| Crystal | Case | Functional | Remark | Result |
|---|---|---|---|---|
| perovskite SrZrO3 with 1 substitutional In_Zr and 1 interstitial H in 8 formula units | most stable configuration found, fully relaxed, P1 symmetry, pseudocubic a ≤ b ≤ c, clamped single-domain values at 0 K | r2SCAN+rVV10 with PBEsol's Born charges and ε∞ | this method missed its lab check; the cell is polar, so this may be a frozen ferroelectric's response | lowest principal static k-value 26.2; principal static dielectric constant ε_2 (ε_1 ≤ ε_2 ≤ ε_3) 29.5; largest eigenvalue of the static dielectric tensor 35.5 |
| amorphous oxide of In and Ga in the atomic ratio 1:5 | O atom (bonded to 2 In and 1 Ga; to 1 In and 2 Ga without the defect; 2.41 Å from the defect) at an O vacancy (charge +2; the missing O was bonded to 1 In and 2 Ga; nearest metals Ga at 2.4 Å, Ga at 2.6 Å, In at 2.6 Å, In at 3.0 Å and Ga at 3.1 Å) | DFT-r2SCAN | not checked against measurements; a learned potential made the glass; includes a lasting rearrangement of the glass; without the cell's charged background, about 0.2 eV higher per unit of positive charge; with the core hole its sign may differ | initial-state chemical shift of the O 1s binding energy from its mean in the defect-free film -0.04 eV; ΔE_B(O 1s, initial state) with respect to the same site in the defect-free cell -0.41 eV |
| bromellite (beryllium oxide) | V_Be, spin state with total moment 1 μB for defect charge -1 and 0 μB for defect charge -2 | HISS | such barriers missed their lab check, and real ones can be far lower | Marcus hole-capture barrier, q = -2 0.38 eV |
| amorphous oxide of In and Ga in the atomic ratio 1:2 | Ga atom (bonded to 5 O; 3.80 Å from the defect) at an O vacancy (charge +2; the missing O was bonded to 3 Ga; nearest metals Ga at 1.9 Å, Ga at 2.2 Å, Ga at 2.6 Å, In at 2.8 Å and Ga at 3.1 Å) | DFT-r2SCAN | such values missed their lab check; a learned potential made the glass; includes a lasting rearrangement of the glass | ⁷¹Ga C_Q -9.0 MHz; η (EFG) 0.22 |
| CF3 adsorbate on a bare m-ZrO2(-111) slab | associative (non-dissociative) adsorption at 0.75 nm⁻² | HSE06-D3//r2SCAN+rVV10 | not checked against measurements; at best metastable, as a reacted form is lower in r2SCAN+rVV10 | E_ads (negative for stable adsorption) -1.47 eV |
| the gas-phase silylation W(CH3)6 + SiH4 → W(SiH3)(CH3)5 + CH4 | - | transition-state theory with Eckart tunneling on ωB97M-V//ωB97X-D3(BJ) | not checked against measurements | log10 per-collision reaction probability (HPL, 100 °C) -13.1; log10 per-collision reaction probability (HPL, 200 °C) -11.4; log10 per-collision reaction probability (HPL, 300 °C) -10.3; log10 per-collision reaction probability (HPL, 400 °C) -9.5 |
| polar orthorhombic (Pca21) HfO2 with Mg on 3.12% of the cation sites and compensating vacancies on 1.56% of the O sites | (001) film at +2% biaxial strain, one quasi-random Hf31MgO63 cell, lowest unconstrained path found for polarization reversal in 32 formula units | HSE06 on r2SCAN+rVV10 geometries | - | calculated E_g (at the transition state) 5.5 eV |
| bare rutile TiO2(110) | ordered monolayer of the alcohol C18H38O (R-OH → RO* + H*, R = octadecyl, H* on a surface anion), 3.49 molecules per nm², 2 per cell | rev-vdW-DF2 | this kind of calculation missed its lab check; sensitive to the slab's thickness; protons moved, so the layer isn't quite the equation's product | film thickness from the topmost atom of the uncoated substrate to the topmost atom of the monolayer, ignoring hydrogen 14.7 Å |